DFT results

Within r²SCAN+rVV10, Mg-doped polar orthorhombic Hf$_{0.5}$Zr$_{0.5}$O$_{2}$ (Pca2₁) with Mg on 3.12% of cation sites and charge-compensating vacancies on 1.56% of O sites (one Zr$_{16}$Hf$_{15}$MgO$_{63}$ quasi-random supercell as a single-domain (111) film, equibiaxial strain of +1%, Voigt axes set with 1 on the long axis and 3 on the polarization vector counted from the fluorite structure) is found to have an e33^clamped-ion of 0.59 C/m2, an e33 (internal-strain contribution) of -1.85 C/m2 and a C33 (clamped-ion) of 424 GPa.
Within r²SCAN+rVV10, wz-AlN:Ca,Zr with 8.33% Ca and 8.33% Zr as percentages of all cation sites (σ = 0, monodomain, single SQS configuration, Al$_{40}$Ca$_{4}$Zr$_{4}$N$_{48}$) is found to have an e33^clamped-ion of -0.48 C/m2, an e33 (internal-strain contribution) of 2.22 C/m2 and a C33 (clamped-ion) of 416 GPa.
Within r²SCAN+rVV10, wz-AlN:Ca,Zr with 8.33% Ca and 8.33% Zr as percentages of all cation sites ((0001) monodomain film, in-plane biaxial strain +2%, a single quasi-random Al$_{40}$Ca$_{4}$Zr$_{4}$N$_{48}$ configuration) is found to have an e33^clamped-ion of -0.37 C/m2, an e33 (internal-strain contribution) of 2.60 C/m2 and a C33 (clamped-ion) of 387 GPa.
wurtzite GaN with 33.3% Sc on the cation sublattice, the Sc atoms occupying only every other basal plane (no applied stress or strain, Ga$_{32}$Sc$_{16}$N$_{48}$ cell, mono-domain) was studied in r²SCAN+rVV10, where its e33^clamped-ion equals -0.91 C/m2, its e33 (internal-strain contribution) equals 2.22 C/m2 and its C33 (clamped-ion) equals 357 GPa.
ZrO$_{2}$ in the polar orthorhombic Pca2_1 phase (ε$_{biax}$ = +1%, (111) film, monodomain, axes: 1 long, 3 along P (P = 0 in fluorite)) was studied in r²SCAN+rVV10, where its e33^clamped-ion equals 0.66 C/m2, its e33 (internal-strain contribution) equals -2.23 C/m2 and its C33 (clamped-ion) equals 415 GPa.
wurtzite ZnO with 25% Be on the cation sublattice ((0001) monodomain film, in-plane biaxial strain -3%, a single quasi-random Zn$_{36}$Be$_{12}$O$_{48}$ configuration) was studied in r²SCAN+rVV10 (remark: functionals disagree widely), where its e33^clamped-ion equals -0.71 C/m2 and its e33 (internal-strain contribution) equals 1.14 C/m2.
Y-doped polar orthorhombic Hf$_{0.5}$Zr$_{0.5}$O$_{2}$ (Pca2₁) with Y on 6.25% of cation sites and charge-compensating vacancies on 1.56% of O sites (one Hf$_{15}$Zr$_{15}$Y$_{2}$O$_{63}$ quasi-random supercell as a single-domain (111) film, equibiaxial strain of +3%, Voigt axes set with 1 on the long axis and 3 on the polarization vector counted from the fluorite structure) was studied in r²SCAN+rVV10, where its e33^clamped-ion equals 0.53 C/m2, its e33 (internal-strain contribution) equals -2.45 C/m2 and its C33 (clamped-ion) equals 412 GPa.
Sr-doped polar orthorhombic ZrO$_{2}$ (Pca2₁) with Sr on 3.12% of cation sites and charge-compensating vacancies on 1.56% of O sites (one Zr$_{31}$SrO$_{63}$ quasi-random supercell as a single-domain (111) film, equibiaxial strain of +3%, Voigt axes set with 1 on the long axis and 3 on the polarization vector counted from the fluorite structure) was studied in r²SCAN+rVV10, where its e33^clamped-ion equals 0.56 C/m2, its e33 (internal-strain contribution) equals -2.10 C/m2 and its C33 (clamped-ion) equals 401 GPa.
wz-AlN:Zn,Ge with 4.17% Zn and 4.17% Ge as percentages of all cation sites (σ = 0, monodomain, single SQS configuration, Al$_{44}$Zn$_{2}$Ge$_{2}$N$_{48}$) was studied in r²SCAN+rVV10, where its e33^clamped-ion equals -0.47 C/m2, its e33 (internal-strain contribution) equals 1.90 C/m2 and its C33 (clamped-ion) equals 475 GPa.
Within r²SCAN+rVV10, HfO$_{2}$:Zr in the polar orthorhombic phase at 75% cation substitution, the dopants filling adjacent (100) cation planes in turn (fully relaxed (zero stress), Zr$_{24}$Hf$_{8}$O$_{64}$ supercell, single ferroelectric domain, Voigt axes 1 ∥ long lattice vector and 3 ∥ P counted from fluorite) is found to have an e33^clamped-ion of 0.65 C/m2, an e33 (internal-strain contribution) of -2.25 C/m2 and a C33 (clamped-ion) of 430 GPa.
Within r²SCAN+rVV10, wurtzite GaN with 25% Lu on the cation sublattice (σ = 0, monodomain, single SQS configuration, Ga$_{36}$Lu$_{12}$N$_{48}$) is found to have an e33^clamped-ion of -0.81 C/m2, an e33 (internal-strain contribution) of 2.34 C/m2 and a C33 (clamped-ion) of 377 GPa.
Within r²SCAN+rVV10, wurtzite Al0.75Sc0.25N with In on 16.7% of the cation sites (stress-free, one quasi-random Al28Sc12In8N48 cell, single domain) is found to have an e33^clamped-ion of -0.60 C/m2, an e33 (internal-strain contribution) of 2.54 C/m2 and a C33 (clamped-ion) of 372 GPa.
Within r²SCAN+rVV10, wz-AlN:Sr,Si with 4.17% Sr and 4.17% Si as percentages of all cation sites (σ = 0, monodomain, single SQS configuration, Al$_{44}$Sr$_{2}$Si$_{2}$N$_{48}$) is found to have an e33^clamped-ion of -0.45 C/m2, an e33 (internal-strain contribution) of 1.94 C/m2 and a C33 (clamped-ion) of 458 GPa.
Within r²SCAN+rVV10, polar orthorhombic (Pca21) HfO2 with Ga on 18.8% of the cation sites and compensating vacancies on 4.69% of the O sites (stress-free, one quasi-random Hf26Ga6O61 cell, single domain, axis 1 the long one and 3 along the polarization as counted from fluorite) is found to have an e33^clamped-ion of 0.46 C/m2, an e33 (internal-strain contribution) of -1.84 C/m2 and a C33 (clamped-ion) of 426 GPa.
Within r²SCAN+rVV10, polar orthorhombic Hf$_{0.5}$Zr$_{0.5}$O$_{2}$ with Si substituting for 6.25% of the cations (one Hf$_{15}$Zr$_{15}$Si$_{2}$O$_{64}$ quasi-random supercell as a single-domain (001) film, equibiaxial strain of -2%, Voigt axes set with 1 on the long axis and 3 on the polarization vector counted from the fluorite structure) is found to have an e33^clamped-ion of 0.59 C/m2, an e33 (internal-strain contribution) of -1.80 C/m2 and a C33 (clamped-ion) of 482 GPa.
HfO$_{2}$:(Al,Nb) in the polar Pca2₁ phase, on 12.5% and 12.5% of cation sites respectively (σ = 0, Hf$_{24}$Al$_{4}$Nb$_{4}$O$_{64}$ SQS (one configuration), monodomain, direction 1 = longest axis, direction 3 = +P defined from the fluorite structure) was studied in r²SCAN+rVV10, where its e33^clamped-ion equals 0.52 C/m2, its e33 (internal-strain contribution) equals -2.61 C/m2 and its C33 (clamped-ion) equals 464 GPa.
HfO$_{2}$ in the polar orthorhombic Pca2_1 phase (ε$_{biax}$ = -2%, (101) film, monodomain, axes: 1 long, 3 along P (P = 0 in fluorite)) was studied in r²SCAN+rVV10, where its e33^clamped-ion equals 0.63 C/m2, its e33 (internal-strain contribution) equals -2.29 C/m2 and its C33 (clamped-ion) equals 470 GPa.
Within r²SCAN+rVV10, wz-Zn$_{0.67}$Mg$_{0.33}$O with Hf and compensating vacancies on 4.17% and 4.17% of the cation lattice sites, respectively (σ = 0, monodomain, single SQS configuration, Zn$_{28}$Mg$_{16}$Hf$_{2}$O$_{48}$) is found to have an e33^clamped-ion of -0.35 C/m2, an e33 (internal-strain contribution) of 2.24 C/m2 and a C33 (clamped-ion) of 273 GPa.
Ga-doped polar orthorhombic ZrO$_{2}$ (Pca2₁) with Ga on 12.5% of cation sites and charge-compensating vacancies on 3.12% of O sites (one Zr$_{28}$Ga$_{4}$O$_{62}$ quasi-random supercell as a single-domain (111) film, equibiaxial strain of +2%, Voigt axes set with 1 on the long axis and 3 on the polarization vector counted from the fluorite structure) was studied in r²SCAN+rVV10 (remark: the polar phase is strongly distorted), where its e33^clamped-ion equals 0.36 C/m2, its e33 (internal-strain contribution) equals -1.25 C/m2 and its C33 (clamped-ion) equals 416 GPa.
Within r²SCAN+rVV10, Fe-doped polar orthorhombic Hf$_{0.5}$Zr$_{0.5}$O$_{2}$ (Pca2₁) with Fe on 18.8% of cation sites and charge-compensating vacancies on 4.69% of O sites (σ = 0, Hf$_{13}$Zr$_{13}$Fe$_{6}$O$_{61}$ SQS (one configuration), monodomain, direction 1 = longest axis, direction 3 = +P defined from the fluorite structure) (remark: an electronic state is unsure) is found to have an e33^clamped-ion of 0.59 C/m2, an e33 (internal-strain contribution) of -2.11 C/m2 and a C33 (clamped-ion) of 413 GPa.
Within r²SCAN+rVV10, polar orthorhombic HfO$_{2}$ with Ce substituting for 6.25% of the cations (one Hf$_{30}$Ce$_{2}$O$_{64}$ quasi-random supercell as a single-domain (111) film, equibiaxial strain of +2%, Voigt axes set with 1 on the long axis and 3 on the polarization vector counted from the fluorite structure) is found to have an e33^clamped-ion of 0.61 C/m2, an e33 (internal-strain contribution) of -2.07 C/m2 and a C33 (clamped-ion) of 425 GPa.
wurtzite GaN with 33.3% La on the cation sublattice ((0001) monodomain film, in-plane biaxial strain -2%, a single quasi-random Ga$_{32}$La$_{16}$N$_{48}$ configuration) was studied in r²SCAN+rVV10 (remark: functionals disagree widely), where its e33^clamped-ion equals -1.08 C/m2 and its e33 (internal-strain contribution) equals 1.33 C/m2.